Compound  Theory  Shortest bond from adsorbate Al to surface Ru [Å]  Shortest bond from adsorbate Al to surface Al [Å]  Shortest bond from adsorbate C to surface Ru [Å]  Shortest bond from adsorbate F to surface Al [Å]  Shortest bond from adsorbate H to surface Ru [Å]  Shortest bond from adsorbate H to surface Al [Å]
AlH(CH3)2F on Al/Ru-terminated RuAl(110)  rev-vdW-DF2  2.52  2.77  2.34  2.12  1.81  1.85